GeO$_6$Te$_2$ (P2$_1$/c) | PBE | magnetic moment: 0.00 μ_B/atom
cadmium(II) telluride (P4/nmm) | HSE06 | theoretical lowest direct bandgap: 1.19 eV; vs measured: CdTe (F-43m): band gap 1.5 eV (bulk)